DFT (LDA) predicts that a (10-10) film of ZrN (about 8 Å thick) has a work function of 3.6 eV.